First-principles data

| compound | case | method | remark | result |
|---|---|---|---|---|
| Pca2₁ Hf0.5Zr0.5O2 with 6.25% Sn on the cation sites | (111) film at 0% biaxial strain, one quasi-random Hf15Zr15Sn2O64 cell, single domain, axis 1 the long one and 3 along the polarization as counted from fluorite | GGA-PBEsol | not checked against measurements | piezoelectric tensor element e33 -1.71 C/m2; piezoelectric tensor element e31 -2.05 C/m2; piezoelectric tensor element e32 -1.73 C/m2; piezoelectric tensor element e15 -0.32 C/m2; piezoelectric tensor element e24 0.63 C/m2 |
| wurtzite ZnO with Mg on 33.3% of the cation sites | (0001) film at -1% biaxial strain, one quasi-random Zn32Mg16O48 cell, single domain | DFT-LDA | not checked against measurements | piezoelectric tensor element e33 1.30 C/m2; piezoelectric tensor element e31 -0.72 C/m2; piezoelectric tensor element e15 -0.55 C/m2; thin-film piezoelectric stress constant e31,f (clamped) -1.38 C/m2 |
| wurtzite GaN with Zn on 16.7% of the cation sites and Nb on 8.33% of the cation sites | stress-free, one quasi-random Ga36Zn8Nb4N48 cell, single domain | r2SCAN meta-GGA | not checked against measurements | piezoelectric tensor element e33 0.84 C/m2; piezoelectric tensor element e31 -0.33 C/m2; piezoelectric tensor element e15 -0.22 C/m2; thin-film piezoelectric stress constant e31,f (clamped) -0.58 C/m2 |
| wurtzite-type Al0.75Sc0.25N with calcium substituted on 4.17% and silicon on 4.17% of the cation sites | stress-free, one quasi-random Al32Sc12Si2Ca2N48 cell, single domain | r2SCAN+rVV10 | not checked against measurements | piezoelectric tensor element e33 2.18 C/m2; piezoelectric tensor element e31 -0.69 C/m2; piezoelectric tensor element e15 -0.31 C/m2; thin-film piezoelectric stress constant e31,f (clamped) -1.81 C/m2 |
| Pca2₁ ZrO2 with 6.25% Sn on the cation sites | stress-free, one quasi-random Zr30Sn2O64 cell, single domain, axis 1 the long one and 3 along the polarization as counted from fluorite | DFT-LDA | not checked against measurements | piezoelectric tensor element e33 -1.97 C/m2; piezoelectric tensor element e31 -1.62 C/m2; piezoelectric tensor element e32 -1.83 C/m2; piezoelectric tensor element e15 -0.24 C/m2; piezoelectric tensor element e24 0.69 C/m2 |
| polar orthorhombic (Pca21) Hf0.5Zr0.5O2 with Sc on 6.25% of the cation sites and compensating vacancies on 1.56% of the O sites | (111) film at -2% biaxial strain, one quasi-random Hf15Zr15Sc2O63 cell, single domain, axis 1 the long one and 3 along the polarization as counted from fluorite | DFT-LDA | not checked against measurements | piezoelectric tensor element e33 -1.86 C/m2; piezoelectric tensor element e31 -0.56 C/m2; piezoelectric tensor element e32 -1.55 C/m2; piezoelectric tensor element e15 -0.04 C/m2; piezoelectric tensor element e24 0.79 C/m2 |
| wurtzite GaN carrying Mg on the cation sublattice at 8.33% site occupancy and O on the anion sublattice at 8.33% site occupancy | stress-free, one quasi-random Ga44Mg4N44O4 cell, single domain | r2SCAN+rVV10 | not checked against measurements | piezoelectric tensor element e33 0.88 C/m2; piezoelectric tensor element e31 -0.47 C/m2; piezoelectric tensor element e15 -0.33 C/m2; thin-film piezoelectric stress constant e31,f (clamped) -0.71 C/m2 |
| cation-deficient wurtzite GaN with 2.08% of cation sites vacant to compensate Zr on 6.25% of cation sites | stress-free, one quasi-random Ga44Zr3N48 cell, single domain | r2SCAN+rVV10 | not checked against measurements | piezoelectric tensor element e33 0.94 C/m2; piezoelectric tensor element e31 -0.41 C/m2; piezoelectric tensor element e15 -0.32 C/m2; thin-film piezoelectric stress constant e31,f (clamped) -0.68 C/m2 |
| wurtzite-phase AlN in which phosphorus occupies 4.17% of the anion positions | stress-free, Al48P2N46 cell, single domain | r2SCAN meta-GGA | not checked against measurements | piezoelectric tensor element e33 1.47 C/m2; piezoelectric tensor element e31 -0.52 C/m2; piezoelectric tensor element e15 -0.28 C/m2; thin-film piezoelectric stress constant e31,f (clamped) -0.92 C/m2 |
| HfO2 in the polar orthorhombic Pca2₁ phase with Al on 6.25% of the cation sublattice, layered by filling adjacent cation planes ⊥ b in turn, and charge-compensating vacancies on 1.56% of O sites | stress-free, Hf30Al2O63 cell, single domain, axis 1 the long one and 3 along the polarization as counted from fluorite | HSE06 hybrid DFT | not checked against measurements | piezoelectric tensor element e33 -1.65 C/m2; piezoelectric tensor element e31 -2.55 C/m2; piezoelectric tensor element e32 -1.47 C/m2; piezoelectric tensor element e15 -0.41 C/m2; piezoelectric tensor element e24 0.52 C/m2 |
| vacancy-compensated Ba-doped Pca2₁ ZrO2, Ba on 6.25% of cation sites and vacancies on 3.12% of O sites | (001) film at 0% biaxial strain, one quasi-random Zr30Ba2O62 cell, single domain, axis 1 the long one and 3 along the polarization as counted from fluorite | GGA-PBEsol | not checked against measurements | piezoelectric tensor element e33 -1.67 C/m2; piezoelectric tensor element e31 -1.50 C/m2; piezoelectric tensor element e32 -2.24 C/m2; piezoelectric tensor element e15 -0.35 C/m2; piezoelectric tensor element e24 0.55 C/m2 |
| cation–anion codoped Pca2₁ ZrO2 (Al on 6.25% of cation sites, F on 3.12% of anion sites) | stress-free, one quasi-random Zr30Al2O62F2 cell, single domain, axis 1 the long one and 3 along the polarization as counted from fluorite | GGA-PBEsol | not checked against measurements | piezoelectric tensor element e33 -1.67 C/m2; piezoelectric tensor element e31 -2.03 C/m2; piezoelectric tensor element e32 -1.82 C/m2; piezoelectric tensor element e15 -0.67 C/m2; piezoelectric tensor element e24 0.77 C/m2 |
| wurtzite AlN with Ca on 8.33% of the cation sites and Hf on 8.33% of the cation sites | stress-free, one quasi-random Al40Ca4Hf4N48 cell, single domain | GGA-PBEsol | not checked against measurements | piezoelectric tensor element e33 1.83 C/m2; piezoelectric tensor element e31 -0.68 C/m2; piezoelectric tensor element e15 -0.36 C/m2; thin-film piezoelectric stress constant e31,f (clamped) -1.48 C/m2 |
| polar orthorhombic (Pca21) HfO2 with Ti on 6.25% of the cation sites | (001) film at -2% biaxial strain, one quasi-random Hf30Ti2O64 cell, single domain, axis 1 the long one and 3 along the polarization as counted from fluorite | GGA-PBEsol | not checked against measurements | piezoelectric tensor element e33 -0.69 C/m2; piezoelectric tensor element e31 -1.06 C/m2; piezoelectric tensor element e32 -1.55 C/m2; piezoelectric tensor element e15 -0.08 C/m2; piezoelectric tensor element e24 0.88 C/m2 |
| polar orthorhombic (Pca21) Hf0.5Zr0.5O2 with Ca on 3.12% of the cation sites and compensating vacancies on 1.56% of the O sites | (001) film at -3% biaxial strain, one quasi-random Zr16Hf15CaO63 cell, single domain, axis 1 the long one and 3 along the polarization as counted from fluorite | GGA-PBEsol | not checked against measurements; functionals disagree widely | piezoelectric tensor element e33 -0.38 C/m2 |
| wurtzite GaN containing 4.17 at.% yttrium relative to total cations | stress-free, one quasi-random Ga46Y2N48 cell, single domain | r2SCAN meta-GGA | not checked against measurements | piezoelectric tensor element e33 0.85 C/m2; piezoelectric tensor element e31 -0.44 C/m2; piezoelectric tensor element e15 -0.30 C/m2; thin-film piezoelectric stress constant e31,f (clamped) -0.68 C/m2 |
| wurtzite GaN containing 16.7 at.% indium relative to total cations | stress-free, one quasi-random Ga40In8N48 cell, single domain | r2SCAN meta-GGA | not checked against measurements | piezoelectric tensor element e33 0.83 C/m2; piezoelectric tensor element e31 -0.45 C/m2; piezoelectric tensor element e15 -0.31 C/m2; thin-film piezoelectric stress constant e31,f (clamped) -0.67 C/m2 |
| vacancy-compensated Ba-doped Pca2₁ HfO2, Ba on 3.12% of cation sites and vacancies on 1.56% of O sites | (111) film at 0% biaxial strain, one quasi-random Hf31BaO63 cell, single domain, axis 1 the long one and 3 along the polarization as counted from fluorite | r2SCAN meta-GGA | not checked against measurements | piezoelectric tensor element e33 -1.31 C/m2; piezoelectric tensor element e31 -1.86 C/m2; piezoelectric tensor element e32 -1.62 C/m2; piezoelectric tensor element e15 -0.32 C/m2; piezoelectric tensor element e24 0.53 C/m2 |
| wurtzite GaN containing 8.33 at.% indium relative to total cations | stress-free, one quasi-random Ga44In4N48 cell, single domain | r2SCAN meta-GGA | not checked against measurements | piezoelectric tensor element e33 0.78 C/m2; piezoelectric tensor element e31 -0.43 C/m2; piezoelectric tensor element e15 -0.30 C/m2; thin-film piezoelectric stress constant e31,f (clamped) -0.62 C/m2 |
| wurtzite-type AlN with magnesium substituted on 16.7% and silicon on 16.7% of the cation sites | (0001) film at -3% biaxial strain, one quasi-random Al32Mg8Si8N48 cell, single domain | r2SCAN+rVV10 | not checked against measurements | piezoelectric tensor element e33 0.93 C/m2; piezoelectric tensor element e31 -0.76 C/m2; piezoelectric tensor element e15 -0.54 C/m2; thin-film piezoelectric stress constant e31,f (clamped) -1.00 C/m2 |
| La:HfO2 (polar Pca2_1, 12.5% cation substitution, dopants clustered on adjacent sites, compensating vacancies on 3.12% of O sites) | stress-free, Hf28La4O62 cell, single domain, axis 1 the long one and 3 along the polarization as counted from fluorite | HSE06 hybrid DFT | not checked against measurements; the polar phase is strongly distorted; functionals disagree widely | piezoelectric tensor element e33 -0.57 C/m2 |
| vacancy-compensated La-doped Pca2₁ HfO2, La on 6.25% of cation sites and vacancies on 1.56% of O sites | (111) film at -2% biaxial strain, one quasi-random Hf30La2O63 cell, single domain, axis 1 the long one and 3 along the polarization as counted from fluorite | GGA-PBEsol | not checked against measurements | piezoelectric tensor element e33 -1.76 C/m2; piezoelectric tensor element e31 -1.20 C/m2; piezoelectric tensor element e32 -1.65 C/m2; piezoelectric tensor element e15 -0.44 C/m2; piezoelectric tensor element e24 0.68 C/m2 |
| vacancy-compensated Cd-doped Pca2₁ HfO2, Cd on 9.38% of cation sites and vacancies on 4.69% of O sites | stress-free, one quasi-random Hf29Cd3O61 cell, single domain, axis 1 the long one and 3 along the polarization as counted from fluorite | DFT-LDA | not checked against measurements | piezoelectric tensor element e33 -1.14 C/m2; piezoelectric tensor element e31 -0.48 C/m2; piezoelectric tensor element e32 -1.11 C/m2; piezoelectric tensor element e15 0.25 C/m2; piezoelectric tensor element e24 0.60 C/m2 |
| vacancy-compensated Sc-doped Pca2₁ HfO2, Sc on 6.25% of cation sites and vacancies on 1.56% of O sites | (111) film at 0% biaxial strain, one quasi-random Hf30Sc2O63 cell, single domain, axis 1 the long one and 3 along the polarization as counted from fluorite | r2SCAN meta-GGA | not checked against measurements | piezoelectric tensor element e33 -1.07 C/m2; piezoelectric tensor element e31 -1.60 C/m2; piezoelectric tensor element e32 -1.34 C/m2; piezoelectric tensor element e15 -0.25 C/m2; piezoelectric tensor element e24 0.61 C/m2 |
| polar orthorhombic (Pca21) ZrO2 with Ti on 6.25% of the cation sites | (111) film at +1% biaxial strain, one quasi-random Zr30Ti2O64 cell, single domain, axis 1 the long one and 3 along the polarization as counted from fluorite | DFT-LDA | not checked against measurements | piezoelectric tensor element e33 -2.20 C/m2; piezoelectric tensor element e31 -2.54 C/m2; piezoelectric tensor element e32 -2.39 C/m2; piezoelectric tensor element e15 -0.44 C/m2; piezoelectric tensor element e24 0.71 C/m2 |
| Pca2₁ HfO2 with 6.25% Ce on the cation sites | (001) film at +2% biaxial strain, one quasi-random Hf30Ce2O64 cell, single domain, axis 1 the long one and 3 along the polarization as counted from fluorite | r2SCAN meta-GGA | not checked against measurements | piezoelectric tensor element e33 -2.14 C/m2; piezoelectric tensor element e31 -3.53 C/m2; piezoelectric tensor element e32 -1.97 C/m2; piezoelectric tensor element e15 -0.66 C/m2; piezoelectric tensor element e24 0.37 C/m2 |
| wurtzite-type AlN with calcium substituted on 16.7% and zirconium on 16.7% of the cation sites | (0001) film at -3% biaxial strain, one quasi-random Al32Ca8Zr8N48 cell, single domain | r2SCAN+rVV10 | not checked against measurements | piezoelectric tensor element e33 1.10 C/m2; piezoelectric tensor element e31 -0.91 C/m2; piezoelectric tensor element e15 -0.62 C/m2; thin-film piezoelectric stress constant e31,f (clamped) -1.40 C/m2 |
| polar orthorhombic (Pca21) ZrO2 with S on 3.12% of the anion sites | stress-free, Zr32O62S2 cell, single domain, axis 1 the long one and 3 along the polarization as counted from fluorite | GGA-PBEsol | not checked against measurements | piezoelectric tensor element e33 -1.60 C/m2; piezoelectric tensor element e31 -1.35 C/m2; piezoelectric tensor element e32 -1.79 C/m2; piezoelectric tensor element e15 -0.23 C/m2; piezoelectric tensor element e24 0.75 C/m2 |
| wurtzite-type ZnO with lithium substituted on 8.33% and aluminum on 8.33% of the cation sites | stress-free, one quasi-random Zn40Li4Al4O48 cell, single domain | r2SCAN meta-GGA | not checked against measurements | piezoelectric tensor element e33 1.18 C/m2; piezoelectric tensor element e31 -0.64 C/m2; piezoelectric tensor element e15 -0.46 C/m2; thin-film piezoelectric stress constant e31,f (clamped) -1.24 C/m2 |
| wurtzite Al0.75Sc0.25N with Y on 8.33% of the cation sites | (0001) film at -2% biaxial strain, one quasi-random Al32Sc12Y4N48 cell, single domain | r2SCAN meta-GGA | not checked against measurements | piezoelectric tensor element e33 1.79 C/m2; piezoelectric tensor element e31 -0.76 C/m2; piezoelectric tensor element e15 -0.45 C/m2; thin-film piezoelectric stress constant e31,f (clamped) -1.64 C/m2 |
| wurtzite-type AlN with beryllium substituted on 25% and silicon on 25% of the cation sites | stress-free, one quasi-random Al24Be12Si12N48 cell, single domain | GGA-PBEsol | not checked against measurements | piezoelectric tensor element e33 1.23 C/m2; piezoelectric tensor element e31 -0.41 C/m2; piezoelectric tensor element e15 -0.22 C/m2; thin-film piezoelectric stress constant e31,f (clamped) -0.74 C/m2 |
| wurtzite Al0.83Sc0.17N with In on 12.5% of the cation sites | stress-free, one quasi-random Al34Sc8In6N48 cell, single domain | r2SCAN+rVV10 | not checked against measurements | piezoelectric tensor element e33 1.79 C/m2; piezoelectric tensor element e31 -0.66 C/m2; piezoelectric tensor element e15 -0.33 C/m2; thin-film piezoelectric stress constant e31,f (clamped) -1.44 C/m2 |